DFT-PBEsol run on cubic Mo (Im-3m, #229), randomly distributed substitutional Zr on Mo sites, 3.0 per 100 lattice sites finished: typical nearest-neighbor distance d(Zr–Zr) = 5.34 Å, typical distance d(Zr–Mo) to the closest Mo atom = 2.75 Å, typical nearest-neighbor distance d(Mo–Mo) = 2.69 Å